First-principles data

Task: estimate the DFT-r2SCAN result for ZnCuMo2O8 (space group P-1, No. 2) (at p = 4 GPa).
Answer: volume 11 Å³/atom

Q: What does CAM-B3LYP give for K4Co7O16 (space group P2_1, No. 4)?
A: The volume is 12 Å³/atom.